Computed values

r2SCAN+rVV10 gives Y₂SiSe in R-3m, no. 166 a modulus of rigidity of 46 GPa and an E-modulus of 114 GPa.

r2SCAN+rVV10 predicts that Sr₂Eu₂In₂N in I4₁/amd, no. 141 has a bulk modulus of 42 GPa.

a search for surface states (r2SCAN) predicts that Mg₂GaPN₄ in I-4, no. 82 has a calculated extent of unoccupied surface states into the band gap of 0.94 eV, a calculated in-gap extent of occupied surface states above the bulk VBM of 1.09 eV and a calculated total extent of surface states into the band gap of 2.03 eV.

r2SCAN meta-GGA predicts that HfTa₂B₂ in Immm, no. 71 has a volume per atom of 15 Å³/atom.

r2SCAN+rVV10 predicts that PmCd₂Sn in P4/mmm, no. 123 has an elongation of the equilibrium crystal shape of 1, a Wulff shape flatness of 1.178, a percentage area of the main crystallographic form in the equilibrium habit of 35 %, an average surface energy of the equilibrium crystal shape of 1.09 J m-2, a formation energy of a 5 nm nanoparticle of -0.313 eV/atom and a particle sphericity from the Wulff construction of 0.96.

r2SCAN+rVV10 gives gadolinium oxynitrate in Cmme, no. 67 a formation enthalpy of -1.8 eV/atom.

r2SCAN+rVV10 predicts that Ba₂Ca₂As₂O in I4/mmm, no. 139 has a bulk modulus of 51 GPa.

r2SCAN meta-GGA predicts that a dilute Sc solute in W in Pm-3n has a heat of solution of scandium on the tungsten sublattice of 0.85 eV, an E_sol(Sc_W) at the solubility limit of 0.85 eV and a Sc_W defect relaxation volume ΔV_rel of 2.6 Å^3.

HSE06 hybrid DFT gives Hf3ZrO8 in P1 a calculated direct band gap of 6.05 eV.

r2SCAN meta-GGA gives rock-salt yttrium monosulfide (no spin) a density of 4.76 g/cm³, a cohesive energy per atom of 5.80 eV/atom and a density of states at the Fermi level of 0.448 per eV per atom. In experiments on YS (cubic, Fm-3m), the density is 4.92 g/cm³.

r2SCAN meta-GGA predicts that Ta₁₁Ru₄ in P4₂/mnm, no. 136 has a volume per atom of 17 Å³/atom.

r2SCAN meta-GGA predicts that a (1 1 0)-oriented Ta₃Si₄ surface in I4/mmm, no. 139 has an electron work function of 4.2 eV.

r2SCAN+rVV10 predicts that HfSnO4 in Cmmm has a Fröhlich coupling constant for electrons of 1.47, a binding energy of the large electron polaron of 113.3 meV, an effective mass of the large electron polaron of 0.479 mₑ, a Fröhlich hole–LO-phonon coupling constant α of 3.22, a Fröhlich polaron binding energy for holes of 255.0 meV and a hole large-polaron effective mass of 3.518 mₑ.

r2SCAN meta-GGA gives Ti₉O₂N₄ in C2/m, no. 12 a net magnetic moment μ of 0.0 μB per atom.

r2SCAN+rVV10 gives a (21-30)-oriented Zr₅SiSb₃ surface in P6₃/mcm, no. 193 an electron work function of 4.0 eV.

HSE06 hybrid DFT gives BaLaCuTe₃ in Pnma, no. 62 a valence-band N_v*K* at the HSE06 level of 1.0, a smallest eigenvalue of the HSE06 hole effective mass tensor of 0.50 mₑ, a m_h* in the heaviest direction (HSE06) of 0.80 mₑ, a smallest HSE06 direct gap between the top two valence bands near the band edge of 0.02 eV, an assured N_v*K* for holes (HSE06) of 1.0 and an assured hole density-of-states effective mass (HSE06) of 0.63 mₑ.

r2SCAN+rVV10 predicts that LaMgSi in I4/mmm, no. 139 has a {001} Wulff area fraction of 35.5 %.

r2SCAN meta-GGA predicts that LiIrO4 in P21/c has a bulk modulus of 89 GPa.

G0W0 from r2SCAN predicts that Ca₁₁Al₁₄O₃₂ in C2, no. 5 has an offset of the lowest direct bandgap above the fundamental bandgap in one-shot GW before excitonic corrections of 0.00 eV.

r2SCAN, against HSE06's band edges predicts that Bi at the Se position (Bi_{Se}) in ordered BeTe₀.₇₅Se₀.₂₅ in P-4m2, no. 115 has an acceptor level above the VBM of 1.27 eV and a deepest defect transition level, from the nearer of the VBM and CBM of 1.27 eV.

HSE06 with spin-orbit coupling predicts that La₃SbSe₂ in Immm, no. 71 has a calculated bandgap of 0.0 eV.

r2SCAN meta-GGA gives a neutral N vacancy (V_{N}) in dihafnium nitride in P4₂/mnm, no. 136 a change in net magnetic moment per vacancy of 0.00 μB.

HSE06 hybrid DFT predicts that La₃YSc₄O₁₂ in Pm, no. 6 has a calculated direct band gap of 5.92 eV.

DD-r2SCANH with spin-orbit coupling predicts that ordered PbZr₀.₇₅Ti₀.₂₅O₃ in I4mm, no. 107 has a calculated bandgap of 3.5 eV.

r2SCAN meta-GGA predicts that Hf₂AuAl₃ in R-3m, no. 166 has a maximum local magnetic moment of 0.21 μB, a magnetization of 0.07 T, an absolute value of the spin polarization at E_F of 2 % and an energy of the lowest non-ferromagnetic order relative to the ferromagnetic state of 6 meV per magnetic atom.

r2SCAN meta-GGA gives RuGa₃ in P4₂/mnm, no. 136 (temperature: 300, doping: 20) an n-type Fermi surface complexity factor N_v*K* at 10²⁰ cm⁻³ and 300 K of 1.8, an n-type power factor anisotropy at 300 K (best-axis peak over worst-axis value at the same doping) of 1.0, a p-type Fermi surface complexity factor N_v*K* at 10²⁰ cm⁻³ and 300 K of 3.5 and a p-type PF_best/PF_worst at 300 K and the optimal doping for the best axis of 1.7.

r2SCAN meta-GGA gives Ta₅Ga₃B in P6₃/mcm, no. 193 a density of 13.59 g/cm³, a formation energy ΔE_cp relative to the most competing phases of -28 meV per atom, a cohesive energy per atom of 6.55 eV/atom and a density of states at the Fermi level of 0.24 per eV per atom.

r2SCAN+U predicts that CaV4O8 in C2/m (element: O, face: (0 0 1)) has a surface V_O formation energy of 4.30 eV.

HSE06 hybrid DFT gives SrLaFeSnO₆ in Pc, no. 7 a maximum local magnetic moment of 4.04 μB, a magnetization of 0.00 T and an energy of the lowest non-ferromagnetic order relative to the ferromagnetic state of -20 meV per magnetic atom.

HSE06 hybrid DFT gives ordered MgSnAs₀.₅P₁.₅ in C2, no. 5 a valence-band N_v*K* at the HSE06 level of 1.1, a smallest eigenvalue of the HSE06 hole effective mass tensor of 0.36 mₑ, a m_h* in the heaviest direction (HSE06) of 1.01 mₑ, a smallest HSE06 direct gap between the top two valence bands near the band edge of 0.04 eV, an assured N_v*K* for holes (HSE06) of 1.1 and an assured hole density-of-states effective mass (HSE06) of 0.60 mₑ.

r2SCAN meta-GGA predicts that a single fluorine impurity atom in ZnHf₄N₃ in P6₃/mmc, no. 194 has a heat of solution of fluorine on the nitrogen sublattice of -2.37 eV, an E_sol(F_N) at the solubility limit of 2.62 eV and a F_N defect relaxation volume ΔV_rel of 4.3 Å^3.

r2SCAN meta-GGA predicts that Th6Mn23-type Zr₆Fe₂₃ has a bulk modulus of 147 GPa.